Simulation summary

Crystal & Case & Theory & Remark & Enthalpy minus the summed enthalpies of the isolated reactants, all at 298 K [kJ mol⁻¹] \\
\hline
intermediate of the gas-phase ligand exchange Ir(acac)(CO)2 + SiH3N(CH3)2 → Ir(N(CH3)2)(CO)2 + SiH3OC(CH3)(CHC(CH3)(O)) & singlet, with both the old and the new bonds; acac: acetylacetonate & PW6B95-D3(BJ)//ωB97X-D3(BJ) & not checked against measurements & 7.8 \\
reactant complex of the gas-phase ligand exchange Ir(CH2CHCHCH2)Cp + AlH3 → IrH(CH2CHCHCH2) + AlH2Cp & multiplicity: singlet & PBE0-D3(BJ)//ωB97X-D3(BJ) & not checked against measurements & -89.1 \\
an intermediate of the gas-phase ligand exchange Ir(acac)(CO)2 + AlCl3 → IrCl(CO)2 + Al(acac)Cl2 & singlet, with both the old and the new bonds; acac: acetylacetonate & PW6B95-D3(BJ)//ωB97X-D3(BJ) & not checked against measurements & -135.4 \\
pre-reactive complex for the oxidative addition reaction IrCl(CO)₂ + HCl → IrHCl₂(CO)₂ in the gas phase & singlet state & PW6B95-D3(BJ)//ωB97X-D3(BJ) & not checked against measurements & -67.3 \\
an intermediate of the gas-phase reaction RuCp2 + Si(NH2)4 → Ru(NH2)Cp + Si(NH2)3(cyclo[CHCHCHCHCH]) & singlet, with both the old and the new bonds; second reactant: a molecular model of an amino group; surface modeled: silicon nitride & r²SCAN-D4//ωB97X-D3(BJ) & not checked against measurements & 174.1 \\
complex formed between ZrCl$_{4}$ and SiH$_{3}$ prior to the gas-phase abstraction yielding ZrCl$_{3}$ and SiH$_{3}$Cl & doublet state & ωB97M-V//ωB97X-D3(BJ) & not checked against measurements & -18.5 \\
intermediate in the gas-phase ligand metathesis In(CH$_{3}$)$_{3}$ + AlH$_{3}$ → InH(CH$_{3}$)$_{2}$ + AlH$_{2}$(CH$_{3}$) & total spin 0, having both the existing and the new bonds & PBE0-D3(BJ)//ωB97X-D3(BJ) & not checked against measurements & -114.8 \\
product complex of the gas-phase ligand exchange Co(acac)2 + AlH3 → CoH(acac) + AlH2(acac) & quartet; acac: acetylacetonate & PBE0-D3(BJ)//ωB97X-D3(BJ) & not checked against measurements & -151.9 \\